Simulation summary

crystal	system	theory	remark	Zr 3d5/2 BE (vs. E_vac of the adsorbate-free surface, one-point calibration to experiment) [eV]
hydroxylated m-ZrO2(-111) slab with 4.5 bridge-bonded OH per nm² of surface	surface Zr atom (bonded to 6 O, and to O of the adsorbate; 1.3 Å below the adsorbate-free surface's top heavy atom) beside reacted H2O2 (split into HO2 (on Zr) and H (on O)), adsorbed at a surface density of 0.75 × 10¹⁴ per cm²	r²SCAN ΔSCF on r²SCAN+rVV10 geometries	its lab check passed, but had no case like this; its calibration, in a metal, may not carry over; other products may be lower; less sure for a transition metal in a compound	186.55